We ran hybrid DFT (HSE06) on Sc3RuCo2Ga3 in P31m (remark: doubtful: the run may have ended in a false, metastable or unconverged electronic or spin state) and found that its electronic density of states near the Fermi level (within about 0.4 eV) is 0.611 states/eV per atom, its spin polarization P close to the Fermi level is -25.77 % and its largest atomic spin magnetic moment is 1.644 μB.
We ran DFT-PBEsol on a neutral Ag vacancy (site 2 of 3) in Ag5Al in Pmmn (24-atom cell) and found that its electronic density of states near the Fermi level (within about 0.4 eV) is 0.304 states/eV per atom.
We ran BLYP on Cl substituting for O (next to 2 Ti) in Sr3NbTi2O9 in P-3m1 (1 in 27) and found that its electronic density of states near the Fermi level (within about 0.4 eV) is 0.217 states/eV per atom.
When a neutral Sr-on-Ba antisite in Ba2SrAg2 in P4/mbm (30-atom cell) is calculated with DFT (r2SCAN), the electronic density of states near the Fermi level (within about 0.4 eV) is 0.754 states/eV per atom.
When indium at the germanium position in Ni9Ge2As in P4/mmm (1 out of 8) is calculated with DFT (r2SCAN) (remark: doubtful: the average over energy may be far from the value at the Fermi level itself, and can even change the other way), the electronic density of states near the Fermi level (within about 0.4 eV) is 0.652 states/eV per atom.
We ran DFT-PBEsol on the neutral hafnium vacancy (6-fold site) in Hf3Co4Si4 in Immm (simulation box of 33 atoms) and found that its electronic density of states near the Fermi level (within about 0.4 eV) is 0.687 states/eV per atom.
We ran hybrid DFT (HSE06) on a neutral Si vacancy (site 3 of 7) in Sn3Ge2Si7 in Cm (36-atom cell) and found that its electronic density of states near the Fermi level (within about 0.4 eV) is 0.077 states/eV per atom.
We ran MS-PBEl on BaMg2AuSi in Fmm2 and found that its electronic density of states near the Fermi level (within about 0.4 eV) is 0.407 states/eV per atom.